Calculated properties

polar o-HfO2 with 6.25% of the cations replaced by Si, clamped to the polar phase's (001) plane at -1% biaxial strain, in its own lowest orientation, one quasi-random Hf30Si2O64 cell / r2SCAN+rVV10 / mean Si charge state from Bader partitioning, positive for electron loss 3.30 e / mean Hf charge state from Bader partitioning, positive for electron loss 2.73 e / mean O charge state from Bader partitioning, positive for electron loss -1.38 e
antipolar Pbca phase of ZrO2 with 6.25% Si substitution on the cation sublattice, clamped to the polar phase's (111) plane at -2% biaxial strain, in its own lowest orientation, one quasi-random Zr30Si2O64 cell / r2SCAN+rVV10 / mean Si charge state from Bader partitioning, positive for electron loss 3.29 e / mean Zr charge state from Bader partitioning, positive for electron loss 2.69 e / mean O charge state from Bader partitioning, positive for electron loss -1.36 e